{"compound": "monoclinic HfO2", "space_group": "No. 14", "system": "Os dopant on a Hf site (OsHf), total magnetic moment 2 μB for q = +2 and 3 μB for q = +1", "method": "DD-r2SCAN", "mass-weighted displacement ΔQ between the charge states (+2/+1) [amu^½ Å]": 4.74, "largest displacement of an atom between the charge states (+2/+1) [Å]": 0.46}
{"compound": "formation of Mo(SiClF2)Cl3 from MoCl4 and SiF2 via gas-phase insertion", "method": "ωB97X-D3(BJ)", "Mo-Cl distance (reacting bond in the first reactant) [Å]": 2.22, "Mo-Cl Mayer bond order (reacting bond in the first reactant)": 1.12, "Hirshfeld charge on the Mo in the first reactant [e]": 0.61}